Calculated properties

Within PBE+D3(BJ), Mo4S7Se (P3m1) (at 1 GPa) is found to have a mean atomic volume of 17 Å³/atom. Within MACE-MPA-0 (machine-learned potential), HfTiV2N4 (P2/m) is found to have a mean atomic volume of 10 Å³/atom. CdCoO2 (P4/mmm) was studied in CHGNet 0.3.0 (machine-learned potential) (remark: not the ground state; without LO-TO splitting), where its highest-frequency Γ mode without LO–TO splitting equals 400 cm⁻¹. Within DFT (PBE), a two-dimensional (2D) nanosheet of Pd5AlI2 (uniaxial strain εyy = +1.5%, y in-plane and ⊥ shortest lattice vector) (remark: doubtful) is found to have an electronic density of states near the Fermi level (within about 0.2 eV) of 0.340 states/eV per atom. Within DFT (PBEsol), Na2LiMnF6 (Fm-3m) is found to have an electronic density of states near the Fermi level (within about 0.2 eV) of 0.424 states/eV per atom, a degree of spin polarisation around EF of 100 % and a max. atomic spin moment ms of 3.625 Bohr magnetons. Within PET-OMat-S (machine-learned potential), Ru5Rh (P-6m2) is found to have a mean atomic volume of 14 Å³/atom. Within PET-OMat-S+D3(BJ) (machine-learned potential), AlB5N6 (P3m1) (+2% [1-100] uniaxial strain, lateral dimensions fixed) is found to have an energy difference ΔE with respect to the unstrained lattice of 5.873 meV atom⁻¹ and a σ_uniaxial (tensile > 0) of 13.93 GPa. WMoTe4 (Cc) was studied in PBE0@PBE, where its calculated bandgap energy equals 1.9 eV. Within r2SCANh, SnGe4Se3Te2 (R3m) (remark: doubtful) is found to have a calculated bandgap energy of 0.6 eV. Ba2CeZrO6 (P4/mmm) was studied in MACE-MPA-0 (machine-learned potential), where its mean atomic volume equals 17 Å³/atom. Within PET-OMat-S (machine-learned potential), Sr3Zr2NbO9 (P-3m1) (+2.25% [11-20] uniaxial strain, lateral dimensions fixed) is found to have an energy difference ΔE with respect to the unstrained lattice of 5.425 meV atom⁻¹ and a σ_uniaxial (tensile > 0) of 5.433 GPa. HfZrO4 (Cmmm) (+1.5% biaxial strain in the (001) plane, other dimensions held) was studied in DFT (PBE), where its static k value equals 41. When Hf0.5Zr0.5O2 (alloy, Pca21) is measured, the static permittivity is 36 (10 nm film, 1 kHz, zero bias, oxygen-rich (10 s ozone dose), ferroelectric, small-signal capacitance).